DFT results

P6_3/mmc NiSb(10-10)/I4_1/a CaWO4(001) was studied in r2SCAN+rVV10, where its shortest interfacial contact distance equals 3.02 Å and its interface dipole equals -0.106 eV. Pm-3m TiIr3(110) on Pnma CaZrO3(100) was studied in r2SCAN+rVV10, where its shortest interfacial contact distance equals 1.84 Å and its interface dipole equals 0.374 eV. Fm-3m Rh(110)/Fm-3m MgO(100), fit 2 was studied in r2SCAN+rVV10, where its shortest interfacial contact distance equals 2.36 Å and its interface dipole equals 1.55 eV. Within r2SCAN+rVV10, P-3m1 Sc2C(01-11)/P6_3mc AlN(10-10) is found to have a shortest interfacial contact distance of 2.09 Å and an interface dipole of -0.343 eV. P6/mmm NbAu2(11-20) on Fd-3m C(100) was studied in r2SCAN+rVV10, where its shortest interfacial contact distance equals 2.05 Å and its interface dipole equals 0.161 eV. Within r2SCAN+rVV10, Fm-3m PrH2(111)/Fd-3m Ge(111), fit 3 is found to have a shortest interfacial contact distance of 2.92 Å and an interface dipole of -2.28 eV. P6_3/mmc ZrNi3(0001)/P-3m1 La2O3(0001) was studied in r2SCAN+rVV10, where its shortest interfacial contact distance equals 2.00 Å and its interface dipole equals 1.92 eV. P6_3/mmc Ti2GaC(0001)/P4_2/mnm MgSb2O6(101) was studied in r2SCAN+rVV10, where its shortest interfacial contact distance equals 1.94 Å and its interface dipole equals -0.260 eV.